Calculated properties

r2SCAN+rVV10 gives one CH4 molecule in vitreous TiSi<sub>2</sub>O<sub>6</sub> (at one cell's bottleneck, in a ring of 1 Ti, 7 Si and 8 O atoms, centred 1.74 Å from the nearest atom of the undisturbed glass, closest contact H to O 2.19 Å, at the transition state) (remark: a learned potential made the glass) a Bader charge of the molecule of 0.01 e, a longest bond length in the molecule of 1.089 Å, a largest displacement of an atom of the glass of 1.15 Å and a strain energy of the glass of 0.78 eV.